Computed values

1. YCo3Ti2N4 [Amm2]: DFT-r2SCAN (remark: the magnetic order is undecided) maximum on-site magnetic moment 2.35 μ_B, saturation magnetization 0.65 T, magnitude of the spin polarization at the Fermi level 55 %, min(E_non-FM) − E_FM 0.0 meV per magnetic atom
2. GeIrF8 [Cc, No. 9]: r²SCAN+rVV10 (remark: the magnetic order is undecided) maximum on-site magnetic moment 0.45 μ_B, saturation magnetization 0.00 T, min(E_non-FM) − E_FM -1 meV per magnetic atom
3. VSe5 [C2]: r²SCAN+rVV10 maximum on-site magnetic moment 1.28 μ_B, saturation magnetization 0.00 T, min(E_non-FM) − E_FM -4 meV per magnetic atom
4. LiNi2Pd9Te2 [P4/mmm]: DFT-r2SCAN (remark: the magnetic order is undecided) maximum on-site magnetic moment 1.28 μ_B, saturation magnetization 0.11 T, magnitude of the spin polarization at the Fermi level 10 %
5. Mn2GeSe5 [P-3m1, No. 164]: r²SCAN+rVV10 (remark: the magnetic order is undecided) maximum on-site magnetic moment 3.88 μ_B, saturation magnetization 0.50 T, magnitude of the spin polarization at the Fermi level 82 %, min(E_non-FM) − E_FM 0.0 meV per magnetic atom
6. Nb2VO5 [P1]: r²SCAN+U maximum on-site magnetic moment 2.04 μ_B, saturation magnetization 0.00 T, min(E_non-FM) − E_FM -31.2 meV per magnetic atom
7. Ti2Nb3Fe10Sn5 [I4/mmm, No. 139]: DFT-r2SCAN maximum on-site magnetic moment 2.17 μ_B, saturation magnetization 0.00 T, magnitude of the spin polarization at the Fermi level 0.00 %
8. Zr3Ti3Cr6Ge5Si [P-62m, No. 189]: DFT-r2SCAN maximum on-site magnetic moment 2.34 μ_B, saturation magnetization 0.45 T, magnitude of the spin polarization at the Fermi level 13 %, min(E_non-FM) − E_FM 109 meV per magnetic atom
9. NbVAs2 [P2_1/m, No. 11]: DFT-r2SCAN maximum on-site magnetic moment 1.62 μ_B, saturation magnetization 0.00 T, magnitude of the spin polarization at the Fermi level 0.00 %, min(E_non-FM) − E_FM -137 meV per magnetic atom
10. CsSrFe3O6 [P2_1, No. 4]: r²SCAN+U maximum on-site magnetic moment 3.69 μ_B, saturation magnetization 0.00 T, min(E_non-FM) − E_FM -311 meV per magnetic atom
11. ErMo3 [P2_1/m, No. 11]: DFT-r2SCAN (remark: 4f moments left out) maximum on-site magnetic moment 0.15 μ_B, saturation magnetization 0.00 T, magnitude of the spin polarization at the Fermi level 2 %
12. Sr3BiMnFeTa2O12 [Cc, No. 9]: DFT-r2SCAN maximum on-site magnetic moment 3.97 μ_B, saturation magnetization 0.00 T, min(E_non-FM) − E_FM -154 meV per magnetic atom